DFT-r2SCAN run on Zr8Hf3ScCsN16 [#160] finished: D_calc = 5.77 g/cm³, ΔE vs. competing phases = 50 meV per atom, cohesive energy E_c = 6.76 eV atom⁻¹
r²SCAN+rVV10 with HSE06 band edges run on KTbS2(10-14)/SiO2(100) [I-42d] heterojunction (remark: 4f levels left out) finished: VBO (film relative to the substrate) = 2.69 eV, CBO (film relative to the substrate) = -2.00 eV